Computed values

When GaInHgSe4 (I-4, No. 82) is calculated with r²SCAN+rVV10, the density is 6.08 g/cc, the E_hull (compound itself excluded from the hull) is 4 meV/atom and the atomization energy per atom is 3.04 eV atom⁻¹.
We ran r2SCAN on Cu2SrGeS4 (P3221, No. 154) and found that its density is 4.17 g/cc, its E_hull (compound itself excluded from the hull) is -8 meV/atom and its atomization energy per atom is 4.09 eV atom⁻¹. Measurements on Cu2SrGeS4 (trigonal) find a density of 4.12 g/cm³ (calculated from X-ray cell).
We ran r2SCAN on Cr36Al17C18 (P-6m2) (no spin) and found that its density is 5.41 g/cc, its atomization energy per atom is 4.59 eV atom⁻¹ and its density of states at the Fermi level is 0.642 per eV per atom.
When BeTa2Si (P21/m, No. 11) is calculated with r2SCAN, the density is 11.90 g/cc, the E_hull (compound itself excluded from the hull) is -62 meV/atom, the atomization energy per atom is 6.70 eV atom⁻¹ and the density of states at the Fermi level is 0.20 per eV per atom.
When AgNa2P (Cmcm, No. 63) is calculated with r2SCAN, the density is 3.58 g/cc, the E_hull (compound itself excluded from the hull) is -58 meV/atom and the atomization energy per atom is 2.53 eV atom⁻¹.
We ran r2SCAN on CuHo2S (Cmcm, No. 63) and found that its density is 8.46 g/cc, its E_hull (compound itself excluded from the hull) is -15 meV/atom and its density of states at the Fermi level is 0.46 per eV per atom.
When Ir5Mg3B2 (Pbam, No. 55) is calculated with r2SCAN, the density is 13.20 g/cc, the E_hull (compound itself excluded from the hull) is 11 meV/atom, the atomization energy per atom is 5.80 eV atom⁻¹ and the density of states at the Fermi level is 0.30 per eV per atom.
We ran r2SCAN on NpMg3N4 (P2/c, No. 13) and found that its density is 6.66 g/cc, its E_hull (compound itself excluded from the hull) is 55 meV/atom and its atomization energy per atom is 4.77 eV atom⁻¹.
When BiGa2As (I-42d, No. 122) is calculated with r²SCAN+rVV10, the density is 6.60 g/cc, the atomization energy per atom is 3.10 eV atom⁻¹ and the density of states at the Fermi level is 0.00 per eV per atom.
When Sn3Au5Na2 (P-4m2, No. 115) is calculated with r2SCAN, the density is 9.96 g/cc, the E_hull (compound itself excluded from the hull) is 68 meV/atom, the atomization energy per atom is 3.12 eV atom⁻¹ and the density of states at the Fermi level is 0.37 per eV per atom.
We ran r2SCAN on Zr7Ta8WC16 (P-1) and found that its density is 10.82 g/cc, its E_hull (compound itself excluded from the hull) is 31 meV/atom, its atomization energy per atom is 8.10 eV atom⁻¹ and its density of states at the Fermi level is 0.27 per eV per atom.
We ran r²SCANh on PdTbAs (Pnma, No. 62) and found that its density is 9.80 g/cc and its E_hull (compound itself excluded from the hull) is -22 meV/atom.
We ran r2SCAN on WIn6O12 (R-3, No. 148) and found that its density is 7.55 g/cc, its E_hull (compound itself excluded from the hull) is 7 meV/atom and its atomization energy per atom is 4.91 eV atom⁻¹.
We ran r2SCAN on L12 PtCo3 and found that its density is 12.65 g/cc, its E_hull (compound itself excluded from the hull) is 33 meV/atom, its atomization energy per atom is 5.05 eV atom⁻¹ and its density of states at the Fermi level is 0.61 per eV per atom.
We ran r2SCAN on Mo2Ga (P-3m1) and found that its density is 9.46 g/cc, its E_hull (compound itself excluded from the hull) is 163 meV/atom, its atomization energy per atom is 4.71 eV atom⁻¹ and its density of states at the Fermi level is 0.57 per eV per atom.
We ran r2SCAN on ZnLiBO3 (Cc, No. 9) and found that its density is 3.70 g/cc, its E_hull (compound itself excluded from the hull) is 11 meV/atom and its atomization energy per atom is 5.18 eV atom⁻¹.